Calculated properties

low-density amorphous structure of InGaZnO4 at 5.53 grams per cubic centimetre, Zn atom (bonded to 4 O at 1.92 to 2.25 Å), pristine structure from quench run 6 | HSE06 on r2SCAN geometries (remark: such values missed their lab check; a learned potential made the glass) | C_Q(⁶⁷Zn) 29.8 MHz